DFT results

## cubic yttria (Ia-3, #206), vacancy-mediated calcium diffusion on the yttrium sublattice, path: the lowest for long-range travel, charge -4
DFT (r2SCAN) results
remark: the pair may not be bound; a rival form or path lies close; not checked against measurements
activation energy for migration under hydrostatic strain, volume change -1.5%: 2.597 eV
activation energy for migration under hydrostatic strain, volume change +1.5%: 2.636 eV
migration energy at -2% biaxial strain in the (001) plane for the most favorable orientation: 2.388 eV
migration energy at +2% biaxial strain in the (001) plane for the most favorable orientation: 2.471 eV
lowest migration barrier over all orientations with uniaxial stress along [110] giving -1% strain: 2.570 eV
lowest migration barrier over all orientations with uniaxial stress along [110] giving +1% strain: 2.605 eV

## amorphous mixed oxide of indium, gallium and zinc in the atomic proportions 4:1:1, Zn atom (bonded to 3 O; to 4 O without the defect; 2.52 Å from the defect) at an O vacancy holding one H (charge +1; as H on metal; the missing O was bonded to 3 In and 1 Zn; nearest metals In at 2.2 Å, In at 2.3 Å, Zn at 2.5 Å, In at 2.6 Å and Ga at 3.3 Å)
DFT (r2SCAN) results
remark: not checked against measurements; a learned potential made the glass; without the cell's charged background, about 0.2 eV higher per unit of positive charge; with the core hole its sign may differ
ΔEB(Zn 1s, initial state) with respect to the pristine-film Zn average: 0.60 eV
Zn 1s BE shift (initial state only, same atom, defective minus pristine): 0.92 eV